DFT results

- otherwise H-terminated Si(001)-(2×1), reaction SiH3Cl(g) → SiH3* + Cl* (dissociative adsorption) at neighbouring atoms of two dimers in one row (bare Si and bare Si), 2.36 nm² slab cell: rev-vdW-DF2//r2SCAN+rVV10 (remark: not checked against measurements) adsorption energy before reaction (negative if bound) -0.32 eV, reaction energy (from the separated reactants to the product) -2.56 eV
- a-SiO₂ (4.1 OH/nm²), etch step (*O)2SiF2 + CF4(g) → (*O)SiF3 + *OCF3 (CF4 breaking the Si-O back bond; once the site has reacted with 1 HF), Si center, neighbors before reaction F (1.57 Å), F (1.58 Å), O (1.60 Å) and O (1.61 Å), scission of the 1.61 Å bond, 1.45 nm² cell: r2SCAN+rVV10 (remark: not checked against measurements; one patch of a glass that a learned potential made; one site of one small amorphous model; the surface is metastable, as it has a lower form) adsorption energy before reaction (negative if bound) -0.35 eV, reaction energy (from the separated reactants to the product) -0.43 eV, reaction energy (from the separated reactants to the product, at the best site found) -0.58 eV